DFT results

Q: What does LAK give for interstitial B in a stack of amorphous Al2O3 between TiN(001) electrodes with 5.2 extra O per nm² (2.5 angstrom from the electrode's outer atomic plane at interface no. 1, 8.6×10¹³ per square centimetre) (remark: one site in one model)?
A: The number of Bader electrons that the electrode gains from the defect is 1.06 and the Bader charge of the B atom is 2.46 e.